Calculated properties

Calculations on Nb₂Co₃NiSi₄ [C222, No. 21] with r²SCAN yield an E_mix (ref. NbNi₂Si₂ and NbCo₂Si₂, both I4/mmm) of 6.577 meV/atom, a polycrystalline Poisson's ratio ν (Hill average) of 0.280, a longitudinal acoustic velocity (polycrystalline average) of 7.212 km s⁻¹, a polycrystalline transverse sound velocity of 3.989 km s⁻¹ and a Θ_D (elastic) of 568.2 K.